Calculated properties

| crystal | case | functional | remark | isotropic ¹H HFCC [MHz] | weakest principal hyperfine coupling to the hydrogen-1 nucleus [MHz] | intermediate-magnitude principal value of the ¹H hyperfine tensor [MHz] | A_max(¹H) (hyperfine principal value of largest magnitude) [MHz] |
|---|---|---|---|---|---|---|---|
| non-crystalline InGaZnO4 formed by cooling at 3 kelvin per picosecond | H atom (neighbours Zn at 1.70 Å (which has 4 O), In at 1.82 Å (4 O); nearest O at 2.44 and 2.82 Å) at an O vacancy holding one H (charge 0; as H on metal; the missing O was bonded to 2 In, 1 Ga and 1 Zn; nearest metals In at 1.6 Å, Ga at 2.3 Å, Zn at 2.3 Å, In at 2.4 Å and Ga at 3.4 Å) | r2SCAN | not checked against measurements; a learned potential made the glass; it may ionize in a larger cell; this form is never the stable one in HSE06 | 106 | 101 | 102 | 114 |